Within r2SCAN, tetragonal CrN$_2$Zr in P4/mmm is found to have a V/N of 11 Å³/atom.
orthorhombic CrLu$_3$O$_6$ in Cmc2$_1$ was studied in PBE+U, where its V/N equals 12 Å³/atom.
Within r2SCAN, CaCuP in P63/mmc (+0.75% biaxial strain in the (0001) plane) is found to have a strain energy per atom of 1.145 meV/atom and an average in-plane stress (tensile positive) of 1.559 GPa.
Within EAM (force field), orthorhombic Ti$_2$W$_5$ in Fmmm (+0.75% [001] uniaxial strain) is found to have a V/N of 16 Å³/atom.
WMoO6 in P4mm (+2% biaxial strain in the (001) plane) was studied in PBEsol, where its strain energy per atom equals 14.66 meV/atom and its average in-plane stress (tensile positive) equals 8.651 GPa.
Within r2SCAN, rhombohedral AuC$_2$N$_2$Na in R$\bar{3}$ (biaxially strained by +1% in the (0001) plane) is found to have a conduction-band effective mass of 0.28 mₑ.
t-tellurium was studied in LAK (remark: doubtful: it relaxed to a cell whose proportions differ from the given one's by over 8%), where its compression modulus equals 14 GPa. As measured, it has a bulk modulus of 23 GPa (measurement temperature between 1 and 300 K).
zinc-blende GaSb in F-43m was studied in LDA, where its Vickers hardness predicted by an empirical model equals 5.222 GPa, its aggregate compressional wave velocity V$_P$ equals 4.224 km s⁻¹, its transverse elastic wave velocity in the polycrystal equals 2.458 km s⁻¹ and its Debye temperature from elastic constants equals 268.1 K. Measurements on GaSb (F-43m) find a hardness of 450 kgf/mm² (zincblende), a longitudinal speed of sound of 4.3 km/s, a transverse speed of sound of 2.52 km/s and a Debye temperature of 274 K (zincblende, 200 K, calorimetric).